Simulation summary

ωB97M-V/SMD//B3LYP-D4 run on the first intermediate in the aqueous cleavage of the B-O bond of B(OH)2-OSi(OH)3 (a cluster model of borosilicate glass) by HF2⁻, 6 further explicit waters, etchant at 1 mol/L, associative path; at this point: adduct finished: bond order (Wiberg) of the B–O linkage to the departing fragment = 0.77, q_IAO(central B) = 0.92 e, IAO charge on the leaving O = -0.90 e, Wiberg bond order of the new B–F bond = 0.65